Calculated properties

C (Fd-3m), interstitial N, neutral, 1 unpaired electron / r2SCAN + T-matrix and Boltzmann transport (remark: this method missed its lab check; leaves out scattering by the defect's spin or reorientation) / threshold defect concentration (lowering the lattice thermal conductivity at 300 K by 10%): 2.6e+18 cm⁻³ / threshold defect concentration (lowering the lattice thermal conductivity at 300 K by 50%): 4e+19 cm⁻³
Si, point defect O_Si, neutral, O relaxed off the site, like an interstitial beside a vacancy / PBEsol (partly with r2SCAN force constants) + T-matrix and Boltzmann transport (remark: the same calculation in r2SCAN missed its lab check; from a small supercell, whose images affect the defect strongly) / threshold defect concentration (lowering the lattice thermal conductivity at 300 K by 10%): 1.3e+18 cm⁻³ / threshold defect concentration (lowering the lattice thermal conductivity at 300 K by 50%): 3.1e+19 cm⁻³
BN (F-43m), point defect O_i, charge -2, no free-carrier scattering / PBEsol (partly with r2SCAN force constants) + T-matrix and Boltzmann transport (remark: the same calculation in r2SCAN missed its lab check on dopants that give free carriers; the defect's scattering is probably a little low) / threshold defect concentration (lowering the lattice thermal conductivity at 300 K by 10%): 3e+18 cm⁻³ / threshold defect concentration (lowering the lattice thermal conductivity at 300 K by 50%): 4.2e+19 cm⁻³
zinc-blende AlP (F-43m), point defect O_P, charge -1, O relaxed off the site, no free-carrier scattering / PBEsol (partly with r2SCAN force constants) + T-matrix and Boltzmann transport (remark: the same calculation in r2SCAN missed its lab check on dopants that give free carriers; the defect's scattering is probably a little low) / threshold defect concentration (lowering the lattice thermal conductivity at 300 K by 10%): 8e+18 cm⁻³ / threshold defect concentration (lowering the lattice thermal conductivity at 300 K by 50%): 1.1e+20 cm⁻³
MgO, point defect As_O, charge +1, 2 unpaired electrons, no free-carrier scattering / PBEsol (partly with r2SCAN force constants) + T-matrix and Boltzmann transport (remark: the same calculation in r2SCAN missed its lab check on dopants that give free carriers; the defect's scattering is probably a little low; leaves out scattering by the defect's spin or reorientation) / threshold defect concentration (lowering the lattice thermal conductivity at 300 K by 10%): 1.3e+19 cm⁻³ / threshold defect concentration (lowering the lattice thermal conductivity at 300 K by 50%): 2e+20 cm⁻³
β-SiC, point defect F_i, charge -1, no free-carrier scattering / HSE06 (partly with r2SCAN force constants) + T-matrix and Boltzmann transport (remark: the same calculation in r2SCAN missed its lab check on dopants that give free carriers; the defect's scattering is probably a little low; may not be converged in the phonon mesh) / threshold defect concentration (lowering the lattice thermal conductivity at 300 K by 10%): 1.1e+19 cm⁻³ / threshold defect concentration (lowering the lattice thermal conductivity at 300 K by 50%): 1.9e+20 cm⁻³
AlSb, point defect O_i, charge -2, no free-carrier scattering / r2SCAN + T-matrix and Boltzmann transport (remark: this method missed its lab check on dopants that give free carriers; the defect's scattering is probably a little low) / threshold defect concentration (lowering the lattice thermal conductivity at 300 K by 10%): 1.9e+18 cm⁻³ / threshold defect concentration (lowering the lattice thermal conductivity at 300 K by 50%): 2.7e+19 cm⁻³
GaAs, point defect Sn_Ga, charge +1, no free-carrier scattering / r2SCAN + T-matrix and Boltzmann transport (remark: this method missed its lab check on dopants that give free carriers; the defect's scattering is probably a little low) / threshold defect concentration (lowering the lattice thermal conductivity at 300 K by 10%): 4.5e+19 cm⁻³ / threshold defect concentration (lowering the lattice thermal conductivity at 300 K by 50%): 7.3e+20 cm⁻³
zinc-blende BAs, V_As, charge +1, no free-carrier scattering / PBEsol (partly with r2SCAN force constants) + T-matrix and Boltzmann transport (remark: the same calculation in r2SCAN missed its lab check on dopants that give free carriers; from a small supercell, whose images affect the defect strongly; a lower structure may have been missed; this charge state may not be the stable one) / threshold defect concentration (lowering the lattice thermal conductivity at 300 K by 10%): 3e+17 cm⁻³ / threshold defect concentration (lowering the lattice thermal conductivity at 300 K by 50%): 3.1e+18 cm⁻³
AlAs, point defect Fe_Al, neutral, 5 unpaired electrons / r2SCAN + T-matrix and Boltzmann transport (remark: this method missed its lab check; leaves out scattering by the defect's spin or reorientation) / threshold defect concentration (lowering the lattice thermal conductivity at 300 K by 10%): 9e+18 cm⁻³ / threshold defect concentration (lowering the lattice thermal conductivity at 300 K by 50%): 1.3e+20 cm⁻³
α-Al2O3, V_O, neutral, averaged over directions / HSE06 (partly with r2SCAN force constants) + T-matrix and Boltzmann transport (remark: the same calculation in r2SCAN missed its lab check; a lower structure may have been missed; this charge state may not be the stable one) / threshold defect concentration (lowering the lattice thermal conductivity at 300 K by 10%): 1e+20 cm⁻³
monoclinic Ga2O3, point defect Nb_Ga, octahedral Ga site, charge +2, no free-carrier scattering, averaged over directions / PBEsol (partly with r2SCAN force constants) + T-matrix and Boltzmann transport (remark: the same calculation in r2SCAN missed its lab check on dopants that give free carriers; the defect's scattering is probably a little low) / threshold defect concentration (lowering the lattice thermal conductivity at 300 K by 10%): 4e+19 cm⁻³ / threshold defect concentration (lowering the lattice thermal conductivity at 300 K by 50%): 7.2e+20 cm⁻³
ZnInGaO4 (R3m), point defect Ti_In, ordered model, charge +1, no free-carrier scattering, averaged over directions / PBEsol (partly with r2SCAN force constants) + T-matrix and Boltzmann transport (remark: the same calculation in r2SCAN missed its lab check on dopants that give free carriers; the defect's scattering is probably a little low; the change in the bonds probably reaches beyond the atoms calculated; the real, disordered material conducts heat much less well) / threshold defect concentration (lowering the lattice thermal conductivity at 300 K by 10%): 8.9e+19 cm⁻³
zinc-blende BP, point defect Al_i, charge +3, no free-carrier scattering / HSE06 (partly with r2SCAN force constants) + T-matrix and Boltzmann transport (remark: the same calculation in r2SCAN missed its lab check on dopants that give free carriers; from a small supercell, whose images affect the defect strongly) / threshold defect concentration (lowering the lattice thermal conductivity at 300 K by 10%): 5.9e+18 cm⁻³ / threshold defect concentration (lowering the lattice thermal conductivity at 300 K by 50%): 9.2e+19 cm⁻³
AlN, point defect W_Al, charge +3, no free-carrier scattering, averaged over directions / HSE06 (partly with r2SCAN force constants) + T-matrix and Boltzmann transport (remark: the same calculation in r2SCAN missed its lab check on dopants that give free carriers; the defect's scattering is probably a little low) / threshold defect concentration (lowering the lattice thermal conductivity at 300 K by 10%): 1.4e+18 cm⁻³ / threshold defect concentration (lowering the lattice thermal conductivity at 300 K by 50%): 2.4e+19 cm⁻³
zinc-blende InAs (F-43m), Sb on In's site, charge +2, no free-carrier scattering / r2SCAN + T-matrix and Boltzmann transport (remark: this method missed its lab check on dopants that give free carriers; the defect's scattering is probably a little low; the host's gap nearly or wholly closes in this functional) / threshold defect concentration (lowering the lattice thermal conductivity at 300 K by 10%): 3.7e+19 cm⁻³ / threshold defect concentration (lowering the lattice thermal conductivity at 300 K by 50%): 8.7e+20 cm⁻³